gaseous Fe(acnac)3, acnac: 4-methylamino-3-penten-2-onato; PBE0-D3(BJ) (remark: a ground state's spin is unsure); shortest Fe-N distance (centre to ligand) 1.945 Å; longest Fe-N distance (centre to ligand) 1.988 Å; shortest Fe-O distance (centre to ligand) 1.894 Å; longest Fe-O distance (centre to ligand) 1.904 Å; intrinsic atomic orbital charge on the central Fe 1.28 e; Bader charge on the central Fe 1.58 e
Ru(0001) with a terrace Br density of 4.0 per nm², etch step *RuBr + *Br → RuBr2(g) (the Ru is an adatom, and takes Br from the terrace), in-plane supercell area: 1.01 nm2; transition-state theory on r²SCAN+rVV10 (remark: not checked against measurements; a higher saddle may lie on the way; the products lie above the transition state); log10 of the rate constant of crossing the barrier in s⁻¹ (25 °C) 4.1; log10 of the rate constant of crossing the barrier in s⁻¹ (250 °C) 7.6; log10 of the rate constant of crossing the barrier in s⁻¹ (600 °C) 9.5
tetragonal (P42/nmc) ZrO2 with La on 12.5% of the cation sites and compensating vacancies on 3.12% of the O sites, with the dopants filling adjacent cation planes in turn, normal to the polar phase's a axis, supercell of Zr28La4O62, σij = 0 for all components; HSE06 (remark: the same calculation in r2SCAN+rVV10 missed its lab check; the tetragonal cell is distorted, and is tetragonal only on average; the cell is held, and may deform if free; functionals disagree widely); mean static permittivity (at fixed strain) 47.1; lowest principal static permittivity (at fixed strain) 29.7; middle principal static permittivity (at fixed strain) 35.4; highest principal static permittivity (at fixed strain) 76.2
amorphous In-Ga-Zn oxide (In:Ga:Zn = 4:2:3), 14 O atoms (those within 4 Å of the defect) at an O vacancy holding two H (charge 0; as two H on metals; the missing O was bonded to 2 In and 2 Ga; nearest metals Ga at 1.7 Å, Ga at 2.2 Å, In at 2.4 Å, In at 2.4 Å and Zn at 3.6 Å); r2SCAN (remark: not checked against measurements; a learned potential made the glass); mean initial-state O 1s binding-energy shift (relative to the same atoms without the defect) 0.07 eV
Be2Nb (Fd-3m), r²SCAN geometry; r2SCAN; product ρλ of resistivity and mean free path (constant mean free path) 19.0 ×10⁻¹⁶ Ω m²
clean (110) surface of tungsten, reaction [C2H3O2]* + AlMe2(OiPr) → Me* + [C2H3O2]AlMe(OiPr)* (AlMe2(OiPr) = isopropoxodimethylaluminium) at a full inhibitor layer of acetic acid (bound by AcOH → C2H3O2* + ½ H2; 7.4 per nm²), in-plane cell area 1.48 nm², pressure of the gas 10 Pa; transition-state theory on optB88-vdW//r²SCAN+rVV10 (remark: not checked against measurements; a higher saddle may lie on the way; from a constrained structure, not a true saddle; with estimated vibrations); Arrhenius activation energy of the reaction from the adsorbed state (250 °C) 2.09 eV; log10 of the rate constant of the reaction from the adsorbed state in s⁻¹ (250 °C) -7.0; log10 of the reverse rate constant in s⁻¹ (250 °C) 10.9; log10 of the forward rate per site in s⁻¹, ignoring the reverse reaction (250 °C) -8.2
elementary step SiF3* + * → SiF2* + F* on Mo(321); rev-vdW-DF2; Si-F distance in the transition state (breaking bond) 2.08 Å; magnitude of the transition state's imaginary frequency (rigid slab) 158 cm-1; net Bader charge on the adsorbate in the transition state -0.90 e; zero-point correction to the forward barrier -0.03 eV
the aqueous cleavage of the Ga-N bond of Ga(OH)2(H2O)-NHGa(OH)2(H2O) (a cluster model of GaN) by F⁻, 3 further explicit waters, etchant at 1 mol/L, a path on which the metal first binds the new group; PBE0-D3(BJ)/SMD//B3LYP-D4 (remark: this method missed its lab check; includes the metal's uptake of water; the metal may hold too few waters; forms with a further bridge, which can be much lower, were left out); Gibbs energy of the reactant complex relative to the separated reactants (25 °C) -1.9 kJ/mol; Gibbs energy of the first transition state relative to the separated reactants (Ga-F forms, 25 °C) 27.2 kJ/mol; Gibbs energy of the intermediate relative to the separated reactants (with the bond whole and a new group other than water on the metal, 25 °C) -15.6 kJ/mol; Gibbs energy of the second transition state relative to the separated reactants (Ga-N breaks, 25 °C) 38.5 kJ/mol; Gibbs energy of the product complex relative to the separated reactants (25 °C) -23.6 kJ/mol